Simulation summary

## cubic rhenium trioxide [Pm-3m], Ta incorporated on the Re sublattice, 1 in 8
r2SCAN results
remark: doubtful: the k-mesh, or the interpolation on it, may be too coarse
average DOS within approximately ±0.4 eV of the Fermi level: 0.226 states/eV per atom

## A15 Ti3Ir [Pm-3n], Cd substituting for Ir, 12.5% Cd
PBE results
average DOS within approximately ±0.4 eV of the Fermi level: 1.301 states/eV per atom